Crystal & Space group & System & Functional & Result \\
\hline
Sr6NiIn2 & P-62m & wavelength: 633, thickness: 10 & DFT (PBEsol) & volume-normalized absorption cross-section of a small spherical particle in water, averaged over λ = 400–700 nm 33.5 μm² per μm³; volume-normalized absorption cross-section of a small spherical particle in water, averaged over λ = 700–1350 nm 6.9 μm² per μm³; avg. imaginary dielectric constant from band-to-band transitions (800–2500 nm) 33.2 \\
Rh2Ir & P63/mmc & wavelength: 633, thickness: 10 & DFT (PBEsol) & volume-normalized absorption cross-section of a small spherical particle in water, averaged over λ = 400–700 nm 7.0 μm² per μm³; volume-normalized absorption cross-section of a small spherical particle in water, averaged over λ = 700–1350 nm 1.5 μm² per μm³; avg. imaginary dielectric constant from band-to-band transitions (800–2500 nm) 90.1 \\
Na2Zn17 & R-3m & wavelength: 633, thickness: 10 & DFT (PBEsol) & volume-normalized absorption cross-section of a small spherical particle in water, averaged over λ = 400–700 nm 8.1 μm² per μm³; volume-normalized absorption cross-section of a small spherical particle in water, averaged over λ = 700–1350 nm 2.0 μm² per μm³; avg. imaginary dielectric constant from band-to-band transitions (800–2500 nm) 80.7 \\
Np2Cr2C3 & C2/m & - & r2SCAN meta-GGA & volume-normalized absorption cross-section of a small spherical particle in water, averaged over λ = 400–700 nm 13.3 μm² per μm³ \\
dichromium carbide & Pnnm & - & r2SCAN meta-GGA & volume-normalized absorption cross-section of a small spherical particle in water, averaged over λ = 400–700 nm 12.2 μm² per μm³ \\
LiV2O4 spinel & - & - & r2SCAN meta-GGA & volume-normalized absorption cross-section of a small spherical particle in water, averaged over λ = 400–700 nm 0.4 μm² per μm³ \\
Cu37Ga9Si6 & R3m & wavelength: 633, thickness: 10 & r2SCAN meta-GGA & volume-normalized absorption cross-section of a small spherical particle in water, averaged over λ = 400–700 nm 13.2 μm² per μm³; volume-normalized absorption cross-section of a small spherical particle in water, averaged over λ = 700–1350 nm 2.7 μm² per μm³; avg. imaginary dielectric constant from band-to-band transitions (800–2500 nm) 66.0 \\